| compound | symmetry | case | method | remark | result |
|---|---|---|---|---|---|
| H-loss channel forming GeO⁻ in DEA to gaseous Ge(O)H | - | - | CCSD(T)//ωB97X-D3(BJ) | not checked against measurements | thermochemical threshold at 0 K 0.38 eV |
| H-loss channel forming SnH2I⁻ in DEA to gaseous SnH3I | - | - | ωB97M-V//ωB97X-D3(BJ) | not checked against measurements | thermochemical threshold at 0 K 0.41 eV |
| InP | F-43m | in uniaxial strain normal to (100), lateral lattice held | DFT (r2SCAN) | - | P-wave modulus M at small strain 98.0 GPa |
| gaseous B(O)H | - | name: hydridooxoboron | binary-encounter-Bethe (BEB) theory on Hartree-Fock orbitals with an ωB97M-V threshold | not checked against measurements | σ_ion (total, electron impact, 15 eV) 0.147 Å²; σ_ion (total, electron impact, 20 eV) 0.764 Å²; σ_ion (total, electron impact, 30 eV) 1.90 Å²; σ_ion (total, electron impact, 50 eV) 2.94 Å²; σ_ion (total, electron impact, 70 eV) 3.27 Å²; σ_ion (total, electron impact, 100 eV) 3.32 Å² |
| Ru (0001), bare | - | reaction HfCpCl3 → Hf(C5H5)Cl2* + Cl* (HfCpCl3 = trichloro(cyclopentadienyl)hafnium) at a full inhibitor layer of bis(dimethylamino)dimethylsilane (bound by SiMe2(NMe2)2 → SiC6H17N2* + ½ H2; 1.9 per nm²), less one molecule per cell,, 1.57 nm² cell, gas at 10 Pa | transition-state theory on r2SCAN+rVV10 | not checked against measurements; the product can fall back, so it assumes a further step that takes 1 s; with estimated vibrations | common logarithm of the net per-site reaction rate in s⁻¹ at 150 °C, competition from other reactions ignored 1.3; common logarithm of the net per-site reaction rate in s⁻¹ at 250 °C, competition from other reactions ignored 1.2; common logarithm of the net per-site reaction rate in s⁻¹ at 350 °C, competition from other reactions ignored 1.1 |
| BaPt5 | P6/mmm | r2SCAN structure | hybrid DFT (HSE06) | - | Sharvin conductance per unit area through the (0001) plane 0.619 ×10¹⁵ S/m²; Sharvin conductance per unit area through the (10-10) plane 0.425 ×10¹⁵ S/m²; Sharvin conductance per unit area through the (11-20) plane 0.434 ×10¹⁵ S/m²; Sharvin conductance per unit area through the (10-11) plane 0.592 ×10¹⁵ S/m² |
| reaction star-C4* → CCC* + C* on Al/Sc-terminated Al3Sc(111) | - | star-C4: three bare carbon atoms around a fourth | harmonic transition-state theory on optB88-vdW//rev-vdW-DF2 | the same calculation in rev-vdW-DF2 missed its lab check on barriers; an adsorbed atom has sunk below the surface | log10 of the backward rate constant in site⁻¹ s⁻¹ at 300 °C and unit coverages -8.1 |
| Sb_Si at the (131) twin boundary in C54 TiSi2 | - | one solute atom per 0.73 nm², with a the shortest axis and c the longest | RPBE | not checked against measurements | Δ(2γ_int) per solute atom in the Rice-Wang model, solute at its most stable site on either fracture surface (negative = embrittling) -1.63 eV |
| zinc blende AsGa | - | silicon-silicon pair (Si_As–Si_Ga), charge 0, C3v symmetry, local vibrational mode: the highest of 4, shared by the defect's Si and Si | DFT (r2SCAN) | - | fraction of the mode's kinetic energy on the other of the two defect Si atoms 0.52; KE(Si)/KE(mode) for one of the defect's two Si atoms 0.46; angle of the mode eigenvector to a ⟨111⟩ axis at the second of the defect's two silicon atoms 0 ° |
| the gas-phase dissociative electron attachment e⁻ + SiCl(SH) → SiCl + SH⁻ | - | - | r2SCAN-D4//ωB97X-D3(BJ) | not checked against measurements | thermochemical threshold at 0 K 1.40 eV |
| polar orthorhombic (Pca21) Hf0.5Zr0.5O2 with In on 12.5% of the cation sites and Ta on 12.5% of the cation sites | - | stress-free, one quasi-random Hf12Zr12In4Ta4O64 cell | r2SCAN+rVV10 | - | ECN of In 6.5; mean bond length at In sites 2.192 Å; ECN of Hf 6.7; mean bond length at Hf sites 2.131 Å; ECN of Zr 6.7; mean bond length at Zr sites 2.142 Å |
| monoclinic O2Zr | - | carbon-silicon pair (C_O–Si_Zr), charge -2, on the O site with 4 Zr at 2.15 to 2.27 Å, atom: C with 1 Si at 1.81 Å and 3 Zr at 2.24 to 2.25 Å, part of the defect | r2SCAN ΔSCF | such values missed their lab check; less sure, as charge may have moved towards the hole | C 1s core-level shift with respect to the carbon interstitial in the +4 charge state -11.50 eV; core-hole screening contribution to the C 1s binding-energy shift with respect to the carbon interstitial with charge +4 -1.51 eV |
| F + Ta system (two neutral atoms in free space) | - | lowest electronic state found | scalar-relativistic r2SCAN | - | excitation energy from the lowest to the next electron configuration found at 0.2 Å 0.82 eV; excitation energy from the lowest to the next electron configuration found at 0.25 Å 0.68 eV; excitation energy from the lowest to the next electron configuration found at 0.7 Å 0.14 eV; excitation energy from the lowest to the next electron configuration found at 0.9 Å 0.13 eV; excitation energy from the lowest to the next electron configuration found at 1 Å 0.79 eV; excitation energy from the lowest to the next electron configuration found at 1.1 Å 0.80 eV |
| wurtzite GaN | - | fluorine-on-nitrogen substitution, with the pure elements as reservoirs | hybrid DFT (HSE06) | not checked against measurements | formation energy for E_F in the middle of the band gap -1.53 eV; most stable charge state with the Fermi level at midgap 2 e; defect formation energy at the valence band maximum (q = +2) -4.75 eV; defect formation energy at the valence band maximum (q = 0) 0.70 eV |
| the aqueous equilibrium [Ca(H2O)9]²⁺ + HPO4²⁻ ⇌ [Ca(HPO4)(H2O)7] + 2 H2O | - | ligand, in any protonation state: phosphate | ωB97M-V/SMD//B3LYP-D4 with no outer waters | this method missed its lab check; the method's mean absolute error on like measurements is 8.1 log units | log K for binding at 25 °C 11.6; standard Gibbs energy of reaction (Δ_rG°) at 25 °C -66.5 kJ mol⁻¹ |
| gas-phase reaction GeH3(OSiMe3) → GeH2 + SiMe3(OH) | - | - | transition-state theory on PBE0-D3(BJ) | not checked against measurements | common logarithm of the unimolecular rate coefficient in the high-pressure limit (s⁻¹), 200 °C -13.0; common logarithm of the unimolecular rate coefficient in the high-pressure limit (s⁻¹), 300 °C -8.4; common logarithm of the unimolecular rate coefficient in the high-pressure limit (s⁻¹), 400 °C -5.2 |